First-principles data

Crystal  System  Theory  Remark  log10 of the gas pressure in bar at 25 °C  log10 of the gas pressure in bar at 100 °C  log10 of the gas pressure in bar at 400 °C
an extra F atom in amorphous Ta2N  mean over cells, most stable site half filled in equilibrium with ideal F2 gas  RPBE on rescaled r2SCAN geometries  not checked against measurements; a cell of the glass isn't fully settled; a most stable site has a host atom moved to another place, and a lower one may have been missed; a site's energy may be too low, if the glass itself settled; a learned potential made the glass  -104.2  -81.5  -41.5